Simulation summary

When the CaCu5-type SrCu5(21-30) surface is calculated with r²SCAN+rVV10, the specific surface energy is 1.4 J m⁻².
We ran r2SCAN on the YRhGa3Ge(111) surface (Cmcm, orthorhombic) and found that its specific surface energy is 1.1 J m⁻².